Calculated properties

crystal  case  method  remark  result
otherwise bare Si(001)-(2×1)  reaction SnH2* → SnH* + H* (decomposition of an adsorbed fragment; the group's H moves to a surface Si atom that is bonded to its site) bridging neighbouring atoms of two dimers in one row (Si and Si), 2.36 nm² supercell  transition-state theory on RPBE//r2SCAN+rVV10  r2SCAN+rVV10 missed its lab check on barriers; a state with two lone dangling bonds may have a lower, spin-polarized form  log10[k(400 °C)/s⁻¹] 10.4; log10[k(600 °C)/s⁻¹] 11.0; log10[k(800 °C)/s⁻¹] 11.3; log10[k(1000 °C)/s⁻¹] 11.6
otherwise Cl-covered Si(001)-2×1  reaction CH3* + H* → CH4(g) (recombinative desorption) at the two atoms of one dimer (Si-CH3 and Ge-H), 2.36 nm² cell  transition-state theory on rev-vdW-DF2//r2SCAN+rVV10  r2SCAN+rVV10 missed its lab check on barriers; a higher saddle may lie on the way; other bonds change too; the surface rearranged as it relaxed  lg(k/s⁻¹) for passage through the transition state at 400 °C -2.7; lg(k/s⁻¹) for passage through the transition state at 600 °C 1.0; lg(k/s⁻¹) for passage through the transition state at 800 °C 3.3; lg(k/s⁻¹) for passage through the transition state at 1000 °C 5.0
silanol-terminated SiO₂(101) in the α-cristobalite structure, α_OH = 4.9 OH/nm² (single silanols only)  reaction O-Mo(NMe2)3* → O-Mo(NMe2)(NMeCH2)* + HNMe2 (hydrogen transfer between ligands; following O-H* + Mo(NMe2)4 → O-Mo(NMe2)3* + HNMe2; the grafted Mo is bonded to one O of the surface), 1.63 nm² supercell  transition-state theory on ωB97M-V//r2SCAN+rVV10  not checked against measurements; a spin crossing wasn't calculated  log10[k(100 °C)/s⁻¹] -6.3; log10[k(200 °C)/s⁻¹] -2.4; log10[k(300 °C)/s⁻¹] 0.2; log10[k(400 °C)/s⁻¹] 2.0